With r2SCAN, we obtain for F at the N position in GaN (gallium mononitride) (charge +2, atom: Ga with 3 N at 1.88 to 1.89 Å and 1 F at 2.20 Å, 2.2 Å from the defect) a ground-state Bader charge of Ga of 1.62 e and a change in Ga Bader charge relative to the perfect crystal of 0.01 e.

With r2SCAN on r2SCAN+rVV10 geometries, we obtain for a Ga atom (bonded to 2 C, and to O of the surface) of intact adsorbed GaEt3 on bare amorphous InGaZnO4 substrate (coverage 0.86 per nm²) (remark: one small patch, and a learned potential made the glass; partly dissociated, with a bond stretched by over 18%; at best metastable, as a reacted form is lower) a ground-state Bader charge of Ga of 1.33 e, a net Bader charge of the core-ionized gallium atom, core-hole charge included of 1.57 e and an increase in the adsorbate's Bader electron population with the core hole (an overestimate of the charge transfer) of 0.23.

With r2SCAN, we obtain for a complex of Si at the As position and an As vacancy defect in GaAs (gallium monoarsenide) (charge +2, atom: Ga with 1 Si at 2.33 Å and 2 As at 2.41 Å, 2.3 Å from the defect) a ground-state Bader charge of Ga of 0.38 e and a change in Ga Bader charge relative to the perfect crystal of -0.29 e.

Calculations on a complex of an O interstitial and an O interstitial in monoclinic gallium sesquioxide (charge -2) with r2SCAN yield an average partial charge from Bader analysis of 2 gallium atoms 3.0 Å away from the defect center of 1.92 e, an average partial charge from Bader analysis of 2 oxygen atoms 3.2 Å away from the defect center of -1.31 e, an average partial charge from Bader analysis of 2 oxygen atoms 3.9 Å away from the defect center of -1.29 e and an average partial charge from Bader analysis of 2 oxygen atoms 4.7 Å away from the defect center of -1.30 e.